[r2SCAN+rVV10] glassy SrTiO₃, reaction Sr-O + HF → Sr-F + H-O of one molecule with one Sr-O bond, a single representative Sr–O bond, 2.65 Å, whose attacked Sr has 7 O nearest neighbours and whose leaving O has 1 Ti and 3 Sr at angles of 101°, 116° and 125° to it, after the reaction step (remark: a learned potential made the glass; other bonds change too; the molecule falls apart with no barrier): Sr–O distance (attacked atom to leaving atom) = 3.75 Å, Sr(attacked)–F(molecule) distance = 2.42 Å, interatomic distance between the reacting molecule's F and the migrating H = 1.54 Å, distance between the leaving O and the transferred H = 0.99 Å